Calculated properties

MACE-MPA-0+D3(BJ) (machine-learned potential) run on MoSTe in P-3m1, arsenic atom occupying a sulfur lattice site, substitution level 1/8 finished: substitution energy = 1.30 eV